PtCo3GeSi3 in Pm, monoclinic, +2.4% biaxial (001) strain at constant perpendicular cell length; DFT (r2SCAN); density of states at the Fermi energy 0.312 states/eV per atom; E_strained − E_unstrained 19.37 meV/atom; average in-plane normal stress (+ tensile, − compressive) 9.657 GPa
bcc platinum; DFT-PBEsol (remark: doubtful: it includes the strain energy of another functional's geometry); E − E_fcc 111.8 meV/atom
Ga5Al3P4As4 in R3m, rhombohedral, (10-10) in-plane biaxial strain of +1%; DFT-PBEsol; a 3.923 Å; lattice parameter c 77.80 Å; ρ_calc 4.066 g/cm^3; average nearest-neighbor distance ⟨d_NN⟩ 2.403 Å; minimum first-shell coordination distance d_min of As 2.427 Å; longest center-to-vertex distance in the As coordination polyhedron 2.474 Å
Hf2TiVSe8 in Pm, monoclinic; DFT-PBEsol (remark: doubtful: it includes the strain energy of another functional's geometry); formation energy -0.87 eV/atom